First-principles data

DFT-r2SCAN predicts that the Mn-Fe compound Mn13Fe3 (Amm2, No. 38) has a volume per atom of 14 Å3/atom.